crystal, space group, functional, result
rhombohedral Ti3W(PO4)6, "R3, rhombohedral", r²SCAN, 3d orbital population per Ti atom (occupied states) 1.9; centroid of the occupied Ti 3d PDOS (E_VBM = 0) -3.90 eV; 5d orbital population per W atom (occupied states) 3.1; centroid of the occupied W 5d PDOS (E_VBM = 0) -5.64 eV; 3p orbital population per P atom (occupied states) 1.0; centroid of the occupied P 3p PDOS (E_VBM = 0) -5.17 eV
trigonal InGa3N4, "P3m1, trigonal", r2SCAN shifted to the HSE06 gap, refractive index for 589 nm light polarised normal to the c axis 2.49; c-axis refractive index at 589 nm 2.59
orthorhombic BaAu10Bi, "Pmmm, orthorhombic", r²SCAN, bulk modulus 106 GPa
orthorhombic SrCuScS3, "Cmcm, orthorhombic", r²SCAN, me*[100] 0.47 m_0; electron effective mass along b 1.2 m_0; conduction-band effective mass along c 1.4 m_0
Nb3FeB7, Cmcm, r²SCAN, C44 207 GPa; C55 219 GPa; C66 207 GPa
orthorhombic Mg2PdCuGe2, "Ibam, orthorhombic", r²SCAN, position of the reflectivity dip 470 nm; reflectivity at the bottom of the spectral dip 27 %
tetragonal BaPb3Cl8, "I4/mmm, tetragonal", r2SCAN+rVV10 shifted to the HSE06 gap, n(0) 1.99; electronic part of the relative permittivity (εel) 3.95; 589 nm refractive index 2.04; zero-frequency electronic birefringence Δn(0) 0.001; Δn(589 nm) 0.001; νd 25
tetragonal Ce4NpS10, "I4/m, tetragonal", r²SCAN, 5d orbital population per Ce atom (occupied states) 2.0; 4f orbital population per Ce atom (occupied states) 1.1; centroid of the occupied Ce 4f PDOS (E_VBM = 0) -0.73 eV; 6d orbital population per Np atom (occupied states) 2.2; 5f orbital population per Np atom (occupied states) 4.0; centroid of the occupied Np 5f PDOS (E_VBM = 0) -0.39 eV
tetragonal Ni15InAl4, "P4/mmm, tetragonal", r²SCAN, nearest-neighbour Ni–Al distance 2.48 Å; shortest Ni–Ni distance 2.48 Å; nearest-neighbour Ni–In distance 2.52 Å
cubic Ca6Mg2O, "Fm-3m, cubic", r²SCAN, number of electrons outside the atoms per formula unit 0.85
monoclinic BaMnGe2S6, "C2/c, monoclinic", r²SCAN, electron effective mass along a direction 10° from [001] 0.45 m_0; electron effective mass along b 1.9 m_0; me* at 10° from the (100) plane normal 3.0 m_0
Rh6Ga2B, Fm-3m, r²SCAN, Drude plasma energy ħΩ_p 4.82 eV; Fermi-surface rms average of vF 4.36 ×10⁵ m/s; resistivity–mean free path product (ρλ) 9.64 ×10⁻¹⁶ Ω m²
monoclinic K5TcO6, "C2/m, monoclinic", r2SCAN+SOC, valence-band spin-splitting energy 0.00 meV; k-linear spin-splitting coefficient of the valence band 0.00 eV Å; energy separation of the spin-split conduction bands 0.00 meV; conduction-band spin-splitting constant α 0.00 eV Å
CsFe2SnBr8, P1, r2SCAN+U+rVV10, energy above the hull (EAH) 101 meV per atom; mass density 4.18 g/cm^3; formation energy with SOC -0.964 eV/atom
triclinic CuZnGa3, "P-1, triclinic", r²SCAN, DOS at the Fermi level 0.22 per eV per atom
Li2CrSnF6, P1, HSE06, size of the largest magnetic moment inside any chromium atomic sphere 3.08 μB